Computed values

We ran transition-state theory on rev-vdW-DF2//r2SCAN+rVV10 on the reaction Hf(NMe2)4 → C8H23HfN4* + H* (by C-H scission; Hf(NMe2)4 = tetrakis(dimethylamido)hafnium) at a full inhibitor layer of butanal (bound by butanal → C4H7O* + ½ H2; 6.1 per nm²), less one molecule per cell, on pristine Co(0001) (cell footprint 1.47 nm², gas pressure set to 10 Pa) (remark: not checked against measurements; a product has no bond to the surface, and might desorb; an unconfirmed saddle; the inhibitors move aside, over an unknown barrier; the reference layer relaxed to a lower form; with estimated vibrations) and found that its log10 of the reverse rate constant in s⁻¹ (250 °C) is 4.9.
We ran transition-state theory on optB88-vdW//r2SCAN+rVV10 on the reaction Ru(tmm)(CO)3 → RuC7H6O3* (in which the surface's O-H bond parts; Ru(tmm)(CO)3 = tricarbonyl(trimethylenemethane)ruthenium) at a full inhibitor layer of aniline (bound by aniline + OH* → C6H6N* + H2O; 3.3 per nm²), less one molecule per cell, on hydroxylated hexagonal La2O3(0001), with 10.0 OH per nm² (1.20 nm² cell, gas at 10 Pa) (remark: not checked against measurements; other bonds change too; the slab has a lower form; the surface has many forms, and lower ones may exist; with estimated vibrations) and found that its log10 of the reverse rate constant in s⁻¹ (250 °C) is 6.3.
We ran transition-state theory on r2SCAN+rVV10 on the reaction MoCl5 → MoCl4* + Cl* at a full inhibitor layer of 3-hexyne (bound by hexyne + H* → C6H11*; 2.8 per nm²) on OH-covered wurtzite CoO(0001) (5.7 bridging OH/nm²) as a model for the native oxide on Co (cell footprint 1.40 nm², gas pressure set to 10 Pa) (remark: not checked against measurements; from a constrained structure, not a true saddle; its electronic state is in doubt; with estimated vibrations) and found that its log10 of the reverse rate constant in s⁻¹ (400 °C) is 3.2.
We ran transition-state theory on optB88-vdW//r2SCAN+rVV10 on the reaction Ru(PhEt)* + H2 → RuH(PhEt)* + H* (with that H on an atom that held the fragment) on amorphous WO3 with 4.1 OH per nm² (a model of tungsten's native oxide), carrying the product of Ru(PhEt)(Et-chd) → Ru(PhEt)* + Et-chd (cell footprint 1.46 nm², gas pressure set to 10 Pa) (remark: not checked against measurements; a lower path may exist; one patch of a glass that a learned potential made; the precursor's own reaction is doubtful) and found that its log10 of the reverse rate constant in s⁻¹ (250 °C) is 10.4.
When the reaction Mo(CO)6 → Mo(CO)5* + CO* at a full inhibitor layer of pyridine (bound by pyridine → C5H4N* + ½ H2; 4.5 per nm²), less one molecule per cell, on bare TiN(100) surface (cell footprint 1.78 nm², gas pressure set to 10 Pa) is calculated with transition-state theory on rev-vdW-DF2//r2SCAN+rVV10 (remark: not checked against measurements; with estimated vibrations), the log10 of the reverse rate constant in s⁻¹ (250 °C) is 5.3.
We ran transition-state theory on optB88-vdW//r2SCAN+rVV10 on the reaction AlMe2(OiPr) → AlMe(OiPr)* + Me* (AlMe2(OiPr) = isopropoxodimethylaluminium) on disordered RuO2 layer on Ru(0001), with 3.8 OH per nm² (a model of ruthenium's native oxide) (1.57 nm² cell, gas at 10 Pa) (remark: r2SCAN+rVV10 missed its lab check on sticking probabilities; a higher saddle may lie on the way; a lower, reacted state exists; a structure isn't fully relaxed; its electronic state is in doubt; one patch of a glass that a learned potential made; the reference surface relaxed to a lower form) and found that its log10 of the reverse rate constant in s⁻¹ (250 °C) is 7.8.
We ran transition-state theory on optB88-vdW//r2SCAN+rVV10 on the reaction C2H3O2* → C2H3O* + O* at a full inhibitor layer of acetic acid (bound by AcOH → C2H3O2* + ½ H2; 7.4 per nm²) on pristine W(110) (1.48 nm² supercell) (remark: r2SCAN+rVV10 missed its lab check on layers' densities and losses; the products may lie far above their lowest places; with estimated vibrations) and found that its log10 of the reverse rate constant in s⁻¹ (250 °C) is 11.0.
We ran transition-state theory on r2SCAN+rVV10 on the reaction Hf(OiPr)4 → C12H27HfO4* + H* (by C-H scission; Hf(OiPr)4 = tetraisopropoxohafnium) at a full inhibitor layer of acetic acid (bound by AcOH → C2H3O2* + ½ H2; 6.7 per nm²) on pristine Cu(111) (cell footprint 1.48 nm², gas pressure set to 10 Pa) (remark: not checked against measurements; a product has no bond to the surface, and might desorb; the inhibitors move aside, over an unknown barrier; with estimated vibrations) and found that its log10 of the reverse rate constant in s⁻¹ (250 °C) is 5.9.
When the reaction [C6H6N]* + Ru(tmm)(CO)3 → [C6H6N]Ru(tmm)(CO)2* + CO (Ru(tmm)(CO)3 = tricarbonyl(trimethylenemethane)ruthenium) at a full inhibitor layer of aniline (bound by aniline → C6H6N* + H*; 3.6 per nm²), less one molecule per cell, on bare CoSi2(111), ending in a Si-Co-Si trilayer (1.10 nm² cell, gas at 10 Pa) is calculated with transition-state theory on optB88-vdW//r2SCAN+rVV10 (remark: not checked against measurements; a lower path may exist; from a constrained structure, not a true saddle; with estimated vibrations), the log10 of the reverse rate constant in s⁻¹ (250 °C) is -3.7 and the log10 of the reaction probability per collision (250 °C) is -20.8.
When the reaction Si-H* + MoCl5 → Si-Cl* + MoHCl4 at a full inhibitor layer of (dimethylamino)trimethylsilane (bound by SiMe3(NMe2) + H* → SiC3H9* + C2H7N; 3.4 per nm²), less one molecule per cell, on dimerized Si(100)-(2×1) slab bearing one OH per dimer along one side of the row and one H per dimer along the other (cell footprint 1.18 nm², gas pressure set to 10 Pa) is calculated with transition-state theory on HSE06-D3(BJ)//r2SCAN+rVV10 (remark: not checked against measurements; an unconfirmed saddle; its electronic state is in doubt; with estimated vibrations), the log10 of the reverse rate constant in s⁻¹ (400 °C) is 2.2 and the log10 of the reaction probability per collision (400 °C) is -7.2.
We ran transition-state theory on optB88-vdW//r2SCAN+rVV10 on the reaction Mo(MeCp)(CO)2(NO) → O* + C8H7MoNO2* (Mo(MeCp)(CO)2(NO) = dicarbonyl(methylcyclopentadienyl)(nitrosyl)molybdenum) at a full inhibitor layer of aniline (bound by aniline → C6H6N* + ½ H2; 2.6 per nm²) on bare Mo(110) (1.54 nm² cell, gas at 10 Pa) (remark: not checked against measurements; a spectator ligand has slipped on or left its metal; other bonds change too; the inhibitors move aside, over an unknown barrier; with estimated vibrations) and found that its log10 of the reverse rate constant in s⁻¹ (250 °C) is 1.4.
When the reaction Hf(NMe2)4 → C8H23HfN4* + H* (by C-H scission; Hf(NMe2)4 = tetrakis(dimethylamido)hafnium) at a full inhibitor layer of 1,3-diisopropylimidazol-2-ylidene (bound by IiPr → C9H15N2* + ½ H2; 1.9 per nm²) on pristine Ru(0001) (cell footprint 1.57 nm², gas pressure set to 10 Pa) is calculated with transition-state theory on optB88-vdW//r2SCAN+rVV10 (remark: not checked against measurements; a product has no bond to the surface, and might desorb; with estimated vibrations), the log10 of the reverse rate constant in s⁻¹ (250 °C) is 6.7.
We ran transition-state theory on optB88-vdW//r2SCAN+rVV10 on the reaction Ru(tmm)(CO)3 → Ru(tmm)(CO)2* + CO (Ru(tmm)(CO)3 = tricarbonyl(trimethylenemethane)ruthenium) on bare noncrystalline Al2O3 (cell footprint 1.11 nm², gas pressure set to 10 Pa) (remark: r2SCAN+rVV10 missed its lab check on sticking probabilities; one patch of a glass that a learned potential made) and found that its log10 of the reverse rate constant in s⁻¹ (250 °C) is 12.8 and its log10 of the reaction probability per collision (250 °C) is -3.1.
We ran transition-state theory on optB88-vdW//r2SCAN+rVV10 on the reaction Ru(PhEt)(Et-chd·H)* + H2 → RuH(PhEt)(Et-chd·H)* + H* (with that H on an atom that held the fragment) on noncrystalline TiO2 having OH at an areal density of 4.1 per nm², plus the surface species produced by O-H* + Ru(PhEt)(Et-chd) → O-Ru(PhEt)(Et-chd·H)* (cell footprint 1.46 nm², gas pressure set to 10 Pa) (remark: not checked against measurements; a lower path may exist; a product has no bond to the surface, and might desorb; one patch of a glass that a learned potential made; other bonds change too; the precursor's own reaction is doubtful; with estimated vibrations) and found that its log10 of the reverse rate constant in s⁻¹ (250 °C) is 2.7.
We ran transition-state theory on HSE06-D3(BJ)//r2SCAN+rVV10 on the reaction [C4H9S]* + MoO2Cl2 → Cl* + [C4H9S]MoO2Cl* at a full inhibitor layer of butanethiol (bound by BuSH + OH* → C4H9S* + H2O; 3.8 per nm²), less one molecule per cell, on hydroxylated monoclinic HfO2(-111), with 2.3 terminal OH and 2.3 bridging OH per nm² (1.31 nm² cell, gas at 10 Pa) (remark: not checked against measurements; from a constrained structure, not a true saddle; in the adsorbed product the ligand only bridges to the surface; with estimated vibrations) and found that its log10 of the reverse rate constant in s⁻¹ (400 °C) is 8.6.
We ran transition-state theory on optB88-vdW//r2SCAN+rVV10 on the reaction Hf(NMe2)4 → C8H23HfN4* + H* (by C-H scission, on the surface's metal atoms; Hf(NMe2)4 = tetrakis(dimethylamido)hafnium) at a full inhibitor layer of (dimethylamino)trimethylsilane (bound by SiMe3(NMe2) → SiC5H14N* + ½ H2; 1.9 per nm²), less one molecule per cell, on bare cubic TaN(100), distorted (cell footprint 1.54 nm², gas pressure set to 10 Pa) (remark: not checked against measurements; its electronic state is in doubt; no path to this product was searched; the ideal slab's distortion is peculiar to this cell; with estimated vibrations) and found that its log10 of the reverse rate constant in s⁻¹ (250 °C) is -1.2.
We ran transition-state theory on r2SCAN+rVV10 on the reaction O-H* + Ru(tmm)(CO)3 → O-Ru(CO)3(tmm·H)* (Ru(tmm)(CO)3 = tricarbonyl(trimethylenemethane)ruthenium) at a full inhibitor layer of aniline (bound by aniline + OH* → C6H6N* + H2O; 2.7 per nm²), less one molecule per cell, on amorphous MoO3 with 4.1 OH per nm² (a model of molybdenum's native oxide) (1.46 nm² cell, gas at 10 Pa) (remark: not checked against measurements; a structure isn't fully relaxed; from a constrained structure, not a true saddle; one patch of a glass that a learned potential made; with estimated vibrations) and found that its log10 of the reverse rate constant in s⁻¹ (250 °C) is 6.9.
When the reaction [C4H9S]* + MoCl5 → Cl* + [C4H9S]MoCl4 at a full inhibitor layer of butanethiol (bound by BuSH → C4H9S* + ½ H2; 5.4 per nm²) on pristine Pt(111) (cell footprint 1.67 nm², gas pressure set to 10 Pa) is calculated with transition-state theory on rev-vdW-DF2//r2SCAN+rVV10 (remark: not checked against measurements; a lower path may exist; each molecule is taken to wait as the bound ion; from a constrained structure, not a true saddle; its electronic state is in doubt; the top may be a constrained point on the way into the layer; with estimated vibrations), the log10 of the reverse rate constant in s⁻¹ (400 °C) is -2.5.
We ran transition-state theory on optB88-vdW//r2SCAN+rVV10 on the reaction Hf(NMe2)4 → C8H23HfN4* + H* (by C-H scission; Hf(NMe2)4 = tetrakis(dimethylamido)hafnium) at a full inhibitor layer of butanethiol (bound by BuSH → C4H9S* + H*; 5.1 per nm²) on clean C54-TiSi2(001) surface (cell footprint 1.57 nm², gas pressure set to 10 Pa) (remark: not checked against measurements; a higher saddle may lie on the way; a product has no bond to the surface, and might desorb; an unconfirmed saddle; the slab has a lower form; with estimated vibrations) and found that its log10 of the reverse rate constant in s⁻¹ (250 °C) is 0.6.